compound & space group & system & functional & remark & result \\
\hline
orthorhombic Ag₃AsS₄ & #31 & 0.5 GPa & r2SCAN meta-GGA & doubtful & m_h* (harmonic average over directions) 0.631 m₀ \\
α-Si₃N₄ & - & - & GLLB-SC & - & m_h* (harmonic average over directions) 1.507 m₀ \\
SrZrO3 & Pnma & +3% biaxial strain in the (100) plane & GGA-PBEsol & - & m_h* (harmonic average over directions) 0.806 m₀; strain energy 20.99 meV atom⁻¹; mean biaxial stress (tension positive) 7.782 GPa \\
hexagonal ScPO₄ & #180 & lattice parameters set to AlPO₄ values & r2SCAN meta-GGA & - & m_h* (harmonic average over directions) 2.849 m₀ \\
monoclinic C₁₈H₁₆S₂ & #14 & 4.5 GPa & rVV10 & doubtful & m_h* (harmonic average over directions) 2.626 m₀ \\
CsKAu2Cl8 & C2 & - & r2SCAN meta-GGA & doubtful & m_h* (harmonic average over directions) 3.439 m₀ \\
tetragonal ordered Sn₀.₇₅Si₀.₂₅O₂ & #121 & - & r2SCAN meta-GGA & doubtful & m_h* (harmonic average over directions) 1.535 m₀ \\
rhombohedral ScSiO & #166 & - & optB88-vdW & doubtful: the gap is so narrow that the bands may be inverted & m_h* (harmonic average over directions) 0.874 m₀ \\